1. ZrO2 (polar orthorhombic Pca2₁) doped with Ba on 3.12% of the cation sublattice and charge-balanced by vacancies on 1.56% of O sites, (001) film with εxx = εyy = +2% in the film plane, one Zr31BaO63 SQS supercell, homogeneous reversal via space group Pbcm, O atoms traversing the cation planes: r2SCAN meta-GGA (remark: not checked against measurements) switching barrier 152.8 meV per formula unit, energy of the reversed state relative to the start, with the dopants left in place 0.0 meV per formula unit, spontaneous polarization (half the charge switched along c) 69.9 μC/cm²
2. polar orthorhombic (Pca21) Hf0.5Zr0.5O2, biaxially strained (-3%) (001) film, single Hf16Zr16O64 SQS, coherent polarization reversal through the tetragonal structure: DFT-LDA (remark: not checked against measurements) switching barrier 57.2 meV per formula unit, spontaneous polarization (half the charge switched along c) 64.9 μC/cm²
3. N-doped Pca2₁ Hf0.5Zr0.5O2 with N substituting on 6.25% of the anion sublattice and compensating O vacancies on 3.12% of O sites, zero stress, single Hf16Zr16O58N4 SQS, lowest-energy unconstrained switching path found, 32 f.u. reversed: DFT (PBEsol) (remark: not checked against measurements) switching barrier 41.9 meV per formula unit
4. wurtzite Al0.75Sc0.25N with Ca on 6.25% of the cation sites and compensating vacancies on 2.08% of the N sites, stress-free, one quasi-random Al33Sc12Ca3N47 cell, lowest unconstrained path found for polarization reversal in 48 formula units: DFT (PBEsol) (remark: not checked against measurements) switching barrier 62.1 meV per formula unit
5. polar orthorhombic (Pca21) HfO2 with Ni on 6.25% of the cation sites and compensating vacancies on 3.12% of the O sites, stress-free, one quasi-random Hf30Ni2O62 cell, uniform polarization reversal through the tetragonal structure: HSE06 on r²SCAN+rVV10 geometries (remark: not checked against measurements; the tetragonal structure is distorted) switching barrier 58.0 meV per formula unit
6. wurtzite Al0.67Sc0.33N with Ca on 2.08% of the cation sites and O on 2.08% of the anion sites, stress-free, one quasi-random Al31Sc16CaN47O cell, uniform polarization reversal through the layered hexagonal structure: HSE06 on r²SCAN+rVV10 geometries (remark: not checked against measurements) switching barrier 84.4 meV per formula unit
7. magnesium- and tantalum-codoped wurtzite AlN, with 25% and 12.5% of cation sites occupied, respectively, (0001) epitaxial film, biaxial strain of 0%, alloy modelled by one Al30Mg12Ta6N48 SQS, spatially uniform P reversal passing through hexagonal BN-like layers: HSE06 on r²SCAN+rVV10 geometries (remark: not checked against measurements) switching barrier 228.9 meV per formula unit
8. wurtzite ZnO, (0001) film at -1% biaxial strain, uniform polarization reversal through the layered hexagonal structure: DFT (PBEsol) (remark: not checked against measurements) switching barrier 302.7 meV per formula unit
9. polar o-HfO2 co-doped on the cation sublattice with La (12.5%) and W (6.25%), zero stress, single Hf26La4W2O64 SQS cell, homogeneous polarization switching with polar and spacer layers interchanged: r2SCAN meta-GGA (remark: not checked against measurements; another path to the same state is lower) switching barrier 33.4 meV per formula unit
10. HfO2 (polar orthorhombic Pca2₁) doped with Ca on 3.12% of the cation sublattice and charge-balanced by vacancies on 1.56% of O sites, (111) film under +3% biaxial strain, one quasirandom Hf31CaO63 supercell, lowest of the unconstrained polarization-reversal paths found, 32 f.u. reversed: r²SCAN+rVV10 (remark: not checked against measurements) switching barrier 18.5 meV per formula unit
11. B-substituted wurtzite Al0.75Sc0.25N (8.33% cation-site substitution), (0001) epitaxial film, biaxial strain of -1%, alloy modelled by one Al32Sc12B4N48 SQS, spatially uniform P reversal passing through hexagonal BN-like layers: r²SCAN+rVV10 (remark: not checked against measurements) switching barrier 258.2 meV per formula unit, energy of the reversed state relative to the start, with the dopants left in place 10.6 meV per formula unit
12. wurtzite GaN with Sc on 50% of the cation sites, stress-free, one quasi-random Ga24Sc24N48 cell, uniform polarization reversal through the layered hexagonal structure: DFT-LDA (remark: not checked against measurements) switching barrier 57.6 meV per formula unit, energy of the reversed state relative to the start, with the dopants left in place 1.8 meV per formula unit
13. Hf0.5Zr0.5O2 (polar orthorhombic Pca2₁) doped with Fe on 18.8% of the cation sublattice and charge-balanced by vacancies on 4.69% of O sites, unstressed, one Hf13Zr13Fe6O61 SQS, uniform polarization inversion, SA-type oxygen displacement across the cation planes, Pbcm structure on the path: DFT-LDA (remark: not checked against measurements; an electronic state is unsure) switching barrier 122.3 meV per formula unit, energy of the reversed state relative to the start, with the dopants left in place 36.1 meV per formula unit
14. HfO2 (polar orthorhombic Pca2₁) doped with Sr on 3.12% of the cation sublattice and charge-balanced by vacancies on 1.56% of O sites, (001) film with εxx = εyy = +3% in the film plane, one Hf31SrO63 SQS supercell, homogeneous reversal via space group Pbcm, O atoms traversing the cation planes: HSE06 on r²SCAN+rVV10 geometries (remark: not checked against measurements) switching barrier 208.1 meV per formula unit
15. polar o-HfO2 co-doped on the cation sublattice with Al (6.25%) and Nb (6.25%), zero pressure, single Hf28Al2Nb2O64 SQS realization, uniform (no nucleation or domain walls) switching through the tetragonal phase: DFT (PBEsol) (remark: not checked against measurements; the tetragonal structure is distorted) switching barrier 50.9 meV per formula unit, energy of the reversed state relative to the start, with the dopants left in place 3.5 meV per formula unit, spontaneous polarization (half the charge switched along c) 50.1 μC/cm²
16. polar orthorhombic (Pca21) Hf0.5Zr0.5O2 with V on 12.5% of the cation sites and compensating vacancies on 3.12% of the cation sites, stress-free, one quasi-random Zr14Hf13V4O64 cell, uniform polarization reversal with oxygen crossing the cation planes, through Pbcm: r²SCAN+rVV10 (remark: not checked against measurements) switching barrier 131.4 meV per formula unit, energy of the reversed state relative to the start, with the dopants left in place 1.1 meV per formula unit, spontaneous polarization (half the charge switched along c) 85.2 μC/cm²
17. wurtzite Al0.75Sc0.25N with Y on 16.7% of the cation sites, (0001) film at +2% biaxial strain, one quasi-random Al28Sc12Y8N48 cell, uniform polarization reversal through the layered hexagonal structure: r²SCAN+rVV10 (remark: not checked against measurements) switching barrier 139.3 meV per formula unit, energy of the reversed state relative to the start, with the dopants left in place 0.7 meV per formula unit
18. Sc-doped polar orthorhombic (Pca2_1) Hf0.5Zr0.5O2 with Sc on 6.25% of cation sites, compensating vacancies on 1.56% and uncompensated vacancies on 1.56% of the O sites, zero stress, single Hf15Zr15Sc2O62 SQS, lowest-energy unconstrained switching path found, 32 f.u. reversed: HSE06 on r²SCAN+rVV10 geometries (remark: not checked against measurements; its saddle is one of uniform reversal; a path that begins at a vacancy wasn't tried) switching barrier 35.0 meV per formula unit
19. polar o-HfO2 co-doped with cation-site La (6.25%) and anion-site F (3.12%), zero pressure, single Hf30La2O62F2 SQS realization, uniform (no nucleation or domain walls) switching through the tetragonal phase: DFT (PBEsol) (remark: not checked against measurements; the tetragonal structure is distorted) switching barrier 63.4 meV per formula unit, energy of the reversed state relative to the start, with the dopants left in place 12.7 meV per formula unit, spontaneous polarization (half the charge switched along c) 48.7 μC/cm²
20. orthorhombic Pca2₁ ZrO2 with Ge on 6.25% of cation sites, the dopants ordered in consecutive neighbouring cation planes perpendicular to the polar phase's b axis, stress: 0, cell: Zr30Ge2O64, polarization reversal path: lowest found without constraints, formula units switched: 32: r²SCAN+rVV10 (remark: not checked against measurements; the path passes a structure below both polar states) switching barrier 0.2 meV per formula unit
21. Al-doped polar orthorhombic (Pca2_1) Hf0.5Zr0.5O2 with Al on 6.25% of cation sites, compensating vacancies on 1.56% and uncompensated vacancies on 1.56% of the O sites, zero stress, single Hf15Zr15Al2O62 SQS cell, homogeneous polarization switching with polar and spacer layers interchanged: DFT (PBEsol) (remark: not checked against measurements) switching barrier 50.9 meV per formula unit, energy of the reversed state relative to the start, with the dopants left in place 36.1 meV per formula unit, spontaneous polarization (half the charge switched along c) 49.9 μC/cm²
22. polar o-HfO2 co-doped with cation-site V (6.25%) and anion-site N (3.12%), zero stress, single Hf30V2O62N2 SQS cell, homogeneous polarization switching with polar and spacer layers interchanged: HSE06 on r²SCAN+rVV10 geometries (remark: not checked against measurements; may be too low, as this method's own top may lie elsewhere) switching barrier 29.1 meV per formula unit
23. polar orthorhombic (Pca21) ZrO2 with Ce on 3.12% of the cation sites, stress-free, one quasi-random Zr31CeO64 cell, uniform polarization reversal with oxygen crossing the cation planes, through Pbcm: DFT-LDA (remark: not checked against measurements) switching barrier 130.8 meV per formula unit, energy of the reversed state relative to the start, with the dopants left in place -0.1 meV per formula unit, spontaneous polarization (half the charge switched along c) 67.1 μC/cm²
24. ZnO in the wurtzite structure with 6.25% of its O atoms removed without charge compensation, stress-free Zn48O45 supercell, coherent polarization reversal via the layered hexagonal structure: HSE06 on r²SCAN+rVV10 geometries (remark: not checked against measurements) switching barrier 138.9 meV per formula unit